Calculated properties

TASK gives an O vacancy with added H near the interface of SiO2 on relaxed Si0.5Ge0.5(001) (depth in a-SiO2 = 0.0 Å, relative to interface 1) (remark: one site in one model; a metastable level in HSE06; the same calculation in HSE06 missed its lab check) a thermodynamic charge transition level ε(+1/0) referenced to the Si0.5Ge0.5 valence band maximum of 0.38 eV. DD-r²SCAN gives a pair made of Al substituting for Ge and N substituting for O (AlGe–NO) in hexagonal GeO2 (ground-state configuration in each charge state) (remark: the pair may not be bound; the supercell may bias an open shell's anisotropy; not checked against measurements) a biaxial strain coefficient of the formation energy ((001) plane, tensile strain positive) in charge state -1, Fermi energy at the valence-band maximum of -26 meV/%, a lowest slope of formation energy vs. tensile strain among defect orientations, uniaxial stress along [100], charge -1, Fermi level at the valence band maximum of -24 meV/% and a formation energy change per unit tensile strain under [100] uniaxial stress, highest value over orientations, q = -1, EF at the valence band maximum of 2 meV/%. B3LYP-D4/C-PCM with no outer waters predicts that the monocation [Ti(C6H6O7)(OH)(H2O)2]⁺ in water solution (distorted octahedral, singlet, ligand bound by 1 alcohol O and 2 carboxyl O, protonated at carboxyl O ×2; ligand, in any protonation state: citrate) has an internuclear distance between the most positively charged H and the O bonded to it of 0.972 Å, a zero-point energy (ZPE) of 507.0 kJ/mol and a Ti coordination number of 6. LAK on r²SCAN geometries predicts that a Ga atom (bonded to 5 O at 1.87 to 2.05 Å) in amorphous 3:2:1 indium-gallium-zinc oxide (pristine structure from quench run 7) (remark: such values missed their lab check; a learned potential made the glass) has a ⁷¹Ga quadrupolar coupling constant C_Q of -15.4 MHz. r²SCAN gives an In atom (bonded to 5 O; 3.86 Å from the defect) at an O vacancy (charge +2; the missing O was bonded to 2 In and 1 Ga; nearest metals In at 1.4 Å, In at 2.5 Å, Zn at 2.9 Å, Ga at 3.0 Å and Zn at 3.3 Å) in amorphous 5:1:3 indium-gallium-zinc oxide (remark: such values missed their lab check, which had only other elements; a learned potential made the glass; includes a lasting rearrangement of the glass) a QCC C_Q for In-115 of 250 MHz and an EFG tensor asymmetry of 0.74. r²SCAN+rVV10 predicts that a single Sb adatom at a close-packed step of W(110) (remark: the slab's magnetism may be an artefact) has an energy change on moving from the terrace to the foot of the step of -0.372 eV. r²SCAN gives an In atom (neighbours O at 2.10, 2.19, 2.20, 2.26 and 2.30 Å; H at 1.80 Å; nearest metal Ga at 3.03 Å; 1.8 Å from the defect) at an O vacancy with one H 2.3 Å away (charge -1; as H on metal; the missing O was bonded to 1 In and 3 Ga; the metals nearest to the vacant site are Ga at 1.6 Å, Ga at 1.7 Å, Ga at 2.3 Å, In at 2.7 Å and Ga at 3.3 Å) in In-Ga-O in the amorphous phase (In:Ga at. ratio 1:2) (remark: such values missed their lab check, which had only other elements; a learned potential made the glass; metals trap two of the electrons, and in HSE06 such forms are almost never as stable as charge +1) a QCC C_Q for In-115 of -250 MHz and an EFG tensor asymmetry of 0.75. r²SCAN+rVV10 on rev-vdW-DF2 geometries predicts that an ordered monolayer of the thiol C6HF5S (R-SH → RS* + ½ H2, R = pentafluorophenyl) on pristine (0001) facet of Ru (remark: not checked against measurements; a small difference, which magnifies errors; at one density or more, a ring has leant over, and binds through its carbons) has an energy change per molecule added on taking the packing density from 2.65 to 3.17 per nm² (negative if energy is released) of -2.1 eV and an energy change per molecule added on taking the packing density from 3.17 to 3.97 per nm² (negative if energy is released) of -1.6 eV. RPBE on r²SCAN+rVV10 geometries gives a polar Pca2_1 Hf0.5Zr0.5O2(111) slab between the (0001) faces of two ruthenium electrodes shorted together (6 cation planes thick, ordered alloy, hcp Ru strained to fit the film, abrupt single-domain model, polarization counted from cubic fluorite, with Zn in place of all the outermost cations and 1 O removed for each outermost cation at its top interface, polarized away from the top interface) (remark: not checked against measurements) a top-interface CBO shift from the stoichiometric-interface value of 1.06 eV. G0W0@ωB97X-D3(BJ)//ωB97X-D3(BJ) predicts that gaseous Pd(allyl)F (name: (allyl)fluoropalladium) (remark: not checked against measurements) has a binding energy of occupied level 7 counted down from the HOMO, degenerate levels counted once of 12.1 eV, a binding energy of occupied level 8 counted down from the HOMO, degenerate levels counted once of 12.5 eV, a binding energy of occupied level 9 counted down from the HOMO, degenerate levels counted once of 13.3 eV, a binding energy of occupied level 10 counted down from the HOMO, degenerate levels counted once of 14.6 eV, a binding energy of occupied level 11 counted down from the HOMO, degenerate levels counted once of 15.2 eV and a binding energy of occupied level 12 counted down from the HOMO, degenerate levels counted once of 16.1 eV. transition-state theory on rev-vdW-DF2 with r²SCAN+rVV10's prefactor gives an isolated Ir adatom on graphene under 3% biaxial tensile strain (remark: the same calculation in r2SCAN+rVV10 missed its lab check on barriers; only a scale, as the barrier is under 3 kT) an adatom hop rate per path along the easy diffusion direction at 25 °C of 1.1e+12 s⁻¹, an adatom hop rate per path along the easy diffusion direction at 100 °C of 1.1e+12 s⁻¹, an adatom hop rate per path along the easy diffusion direction at 250 °C of 1.1e+12 s⁻¹ and an adatom hop rate per path along the easy diffusion direction at 400 °C of 1.1e+12 s⁻¹. r²SCAN predicts that an O atom (bonded to 1 In, 1 Ga and 1 Zn; to 2 In, 1 Ga and 1 Zn without the defect; 3.28 Å from the defect) at an O vacancy with one H 3.3 Å away (charge -1; as H on metal; the missing O was bonded to 2 In and 2 Zn; the metals nearest to the vacant site are In at 1.6 Å, Zn at 1.8 Å, Zn at 2.0 Å, Zn at 2.3 Å and Zn at 3.6 Å) in amorphous 5:1:6 indium-gallium-zinc oxide (remark: not checked against measurements; a learned potential made the glass; it may ionize in a larger cell; metals trap two of the electrons, and in HSE06 such forms are almost never as stable as charge +1; without the cell's charged background, about 0.2 eV higher per unit of positive charge; with the core hole its sign may differ) has an O 1s BE shift (initial state only) vs. mean O BE of the defect-free film of -0.38 eV and a defect-induced initial-state shift in the O 1s binding energy of the same atom of -0.49 eV. r²SCAN gives rocksalt-structured ZnO with substitutional Ce (2.08% of cation sites) and charge-compensating cation vacancies (2.08% of cation sites) (stress-free, Zn46CeO48 SQS supercell, one configuration) (remark: not checked against measurements) an a lattice parameter of 4.284 Å. transition-state theory on r²SCAN+rVV10 gives the reaction Si-Si + H2 → Si-H + H-Si of one molecule with one Si-Si bond in silicon-rich hydrogenated amorphous silicon nitride (SiN:H) with 13% H (modelled as Si52N56H16) (at one 2.26 Å bond picked for a low transition state, with the attacked Si bonded to 3 N and 1 Si, and the leaving Si to 3 N and 1 Si at angles of 96°, 109° and 122° to the bond) (remark: not checked against measurements; the glass is a bond-switching model; may be several orders of magnitude too high; a higher saddle may lie on the way; no tunnelling or back reaction) a log10(k/s⁻¹) at 25 °C, with the molecule already next to the bond of -23.6 and a log10 per-bond rate (s⁻¹, equilibrated with 1 bar of gas, 25 °C) of -25.2. r²SCAN+rVV10 predicts that a C atom (bonded to 3 H and N; one of 8 alike) of intact adsorbed Hf(NMe2)4 on clean cubic TaN(100) in a distorted geometry (adsorbed at an areal density of 0.65/nm²) (remark: the thin slab distorts; the surface is metastable, as it has a lower form) has a C-H bond length (min) of 1.09 Å, a longest C–H bond of 1.10 Å, an interatomic distance between bonded C and N atoms of 1.44 Å and a height along the surface normal, measured from the adsorbate-free slab's topmost heavy atom of 4.9 Å. r²SCAN on r²SCAN+rVV10 geometries gives sulfur-doped 2H-MoTe2 (P63/mmc) at a doping level of 5.4×10²⁰ atoms/cm³ (2.08% Te-site substitution) (layered crystal in bulk form, neutral dopant superlattice, r2SCAN+rVV10 cell parameters of the undoped host, SOC excluded) (remark: not checked against measurements) an E_K − Ec in the undoped host of 0.139 eV, a doping-induced change in the separation of the K conduction valley from the CB minimum of -0.030 eV, an energy separation of the K valence valley below the VBM in the pristine host of 0.071 eV and a shift on doping of the K hole-valley depth below the valence band maximum of 0.032 eV. RPBE//rev-vdW-DF2 predicts that dmap adsorbed on Al-terminated Ni2Al3(10-11) (dmap: 1-dimethylamino-2-propoxide) (remark: the same calculation in rev-vdW-DF2 missed its lab check) has a formation energy ΔEf with respect to gaseous CH4, H2O, NH3 and H2 of 4.23 eV. HSE06 on r²SCAN geometries gives an O atom (bonded to 3 Zn; to 4 Zn without the defect; 1.65 Å from the defect) at interstitial H (charge +1; as a hydroxyl; nearest metals Zn at 2.4 Å, Zn at 2.5 Å, Zn at 2.5 Å, Zn at 2.6 Å and Zn at 2.6 Å) in Ga-Zn-O in the amorphous phase (Ga:Zn at. ratio 1:5) (remark: such values missed their lab check; a learned potential made the glass) a C_Q(¹⁷O) of 3.81 MHz. ωB97M-V/C-PCM//B3LYP-D4 gives the reaction of H3O⁺(aq) with the SiO2 model cluster Si(OSiH3)F2-OSiH3 that hydrolyzes the Si–O bond (explicit solvation by 6 further H2O, 1 mol dm⁻³ etchant, by an associative mechanism) (remark: this method missed its lab check; probably too high, as the hydronium must stay beside the bond) a Gibbs free energy of the third intermediate (adduct) relative to the separated reactants at 25 °C of 63.9 kJ/mol, a Gibbs free energy change at 25 °C on going from the separated reactants to transition state 4 (breaking of the Si-O bond) of 64.3 kJ/mol and a free energy of the product complex with respect to the isolated reactants at 25 °C of 50.6 kJ/mol. binary-encounter-Bethe (BEB) theory on G0W0 levels//ωB97X-D3(BJ) gives gaseous HfCl3(OiPr) (name: trichloro(isopropoxo)hafnium) (remark: not checked against measurements) an electron-impact ionisation rate coefficient for Maxwellian electrons at kT = 2 eV of 3.6e-16 m³/s, an electron-impact ionisation rate coefficient for Maxwellian electrons at kT = 3 eV of 3.8e-15 m³/s, an electron-impact ionisation rate coefficient for Maxwellian electrons at kT = 5 eV of 2.9e-14 m³/s and an electron-impact ionisation rate coefficient for Maxwellian electrons at kT = 10 eV of 1.6e-13 m³/s. RPBE//rev-vdW-DF2 gives the reaction Co(CO)3(NO)(g) → Co(s) + 3 CO(g) + NO(g) (remark: this method missed its lab check, putting depositions too far uphill) a ΔE_rxn (electronic) of 3.52 eV, a free energy change of the reaction at 200 °C, 1 bar of each gas of 1.32 eV, a free energy change of the reaction at 300 °C, 1 bar of each gas of 0.90 eV and a free energy change of the reaction at 400 °C, 1 bar of each gas of 0.49 eV. ωB97X-D3(BJ) predicts that the post-reactive complex for Zr(CH3)Cl3 + Al(CH3)3 → Zr(CH3)2Cl2 + Al(CH3)2Cl (ligand exchange, gas phase) (singlet spin state) has an aluminum–chlorine distance for the bond that the reaction forms of 2.25 Å and a Mayer bond order (MBO) of the Al–Cl bond created during the reaction of 0.70. r²SCAN+rVV10 gives Hf0.25Zr0.75O2:Ca (Pca2₁, 6.25% cation-site substitution, 3.12% of O sites vacant for charge balance) (zero stress, single Zr23Hf7Ca2O62 SQS, single domain, axis 1 ∥ long axis, axis 3 ∥ P (fluorite reference)) (remark: not checked against measurements) an elastic constant C11 of 351 GPa, an elastic constant C22 of 362 GPa, an elastic constant C33 of 367 GPa, an elastic constant C23 of 124 GPa, an elastic constant C13 of 115 GPa and an elastic constant C12 of 144 GPa. rev-vdW-DF2 gives the band of the Si-O stretch of OH bonded to Hf and Si (mixed with the motion of the slab's own bonds; one mode per cell) at the reacting site after the step B-O-H* + Hf(NMe2)4 → B-O-Hf(NMe2)3* + HNMe2 (earlier: BCl3 binds at O-H and loses Cl as HCl, then H2O replaces the grafted group's Cl with OH, releasing HCl (twice)) on (101) surface of α-cristobalite SiO2 with 4.9 Q³ silanols/nm² (simulation cell of 1.6 nm²) (remark: the product may have lower forms) a mean bond distance of the stretching bonds of 1.665 Å. r²SCAN+rVV10 gives the band of the symmetric Si-C stretch of CH3 bonded to Si (one mode per cell) at the reacting site after the step SiMe3(NMe2) → SiMe3* + NMe2* on pristine Ag(111) slab (simulation cell of 1.2 nm²) (remark: such values missed their lab check in r2SCAN+rVV10; the product may have lower forms) a harmonic vibrational wavenumber ν̃ of 606 cm-1 and a harmonic freq. (deuterated, H → D) of 550 cm-1. HSE gives a pair made of Ca substituting for Al and Zr substituting for Al (CaAl–ZrAl) in 2H-AlN (ground-state configuration in each charge state) (remark: not checked against measurements) a P_min (q = -1, EF at VBM), lowest principal value of the elastic dipole tensor Pij (P > 0 for expansion) of 13.2 eV, a middle eigenvalue of the elastic dipole tensor, charge state -1, EF at the valence band maximum (positive for lattice expansion) of 37.1 eV and an elastic dipole tensor, max. principal value (q = -1, EF at VBM, > 0 for expansion) of 39.9 eV. PBE0-D3(BJ)//ωB97X-D3(BJ) predicts that an intermediate of the gas-phase reaction Ti(N(CH3)2)4 + Si(NH2)4 → Ti(N(CH3)2)3(NH2) + Si(NH2)3(N(CH3)2) (singlet, with both the old and the new bonds; second reactant: a molecular model of an amino group; surface modeled: silicon nitride) (remark: not checked against measurements) has a ΔH(298 K) relative to separated reactants of -9.4 kJ/mol. RPBE ΔSCF on r²SCAN+rVV10 geometries gives a C atom (in C4H10AlO; bonded to H, O and 2 C) of the adsorbed product of the step AlMe2(OiPr) → AlMe(OiPr)* + Me* on pristine copper (111) substrate (adsorbed at an areal density of 1.14/nm²) (remark: not checked against measurements; the product may have lower forms) a core-level C 1s binding-energy shift (relative to C bonded to H, O and 2 C in gaseous AlMe2(OiPr), after adding the adsorbate-free surface's work function) of -0.83 eV. r²SCAN predicts that a Ga atom (bonded to 4 O; 1.83 Å from the defect) at an O vacancy with one H 4.4 Å away (charge +1; as H on metal; the missing O was bonded to 2 Ga and 1 Zn; the metals nearest to the vacant site are Ga at 1.8 Å, Ga at 2.0 Å, Zn at 2.7 Å, Zn at 2.9 Å and Zn at 3.2 Å) in a-InGaZnO4 obtained at a quenching rate of 3 K ps⁻¹ (remark: such values missed their lab check; a learned potential made the glass) has a ⁷¹Ga quadrupolar coupling constant C_Q of 26.8 MHz and an EFG tensor asymmetry of 0.46. harmonic transition-state theory on optB88-vdW//rev-vdW-DF2 gives the reaction Si2H6* → 2 SiH3* on Ir(111) precovered with 2.5 Me-amd per nm² (1.61 nm² cell, Me-amd: N,N'-dimethylacetamidinate) (remark: the same calculation in rev-vdW-DF2 missed its lab check on clean surfaces' barriers; a bond is so stretched that an adsorbate may be little more than its pieces; the path may rise further; only an estimate, as no saddle converged) a log10 of the backward rate constant in site⁻¹ s⁻¹ at 300 °C and unit coverages of -21.4. r²SCAN gives a pair made of F substituting for O and a missing Ti atom (FO–VTi) in antiferrodistortive SrTiO3 (q = -3, O site (2 Ti at 1.96 Å, 4 Sr at 2.67–2.85 Å)) (remark: such values missed their lab check, which had only other elements) a Ti 2p binding energy shift relative to defect-free bulk in the initial-state approximation (single atom 4.1 Å from the defect centre) of -0.66 eV and a Ti 2p binding energy shift relative to defect-free bulk in the initial-state approximation (single atom 4.9 Å from the defect centre) of -0.61 eV. r²SCAN gives one extra W atom in phosphosilicate glass whose P:Si atomic ratio is 1:8 (charge state 0, averaged over the lowest-energy site in each cell) (remark: not checked against measurements; the glass is a bond-switching model) a dissolution energy relative to bulk W of 2.72 eV and a solution energy (atomic W reference) of -5.21 eV.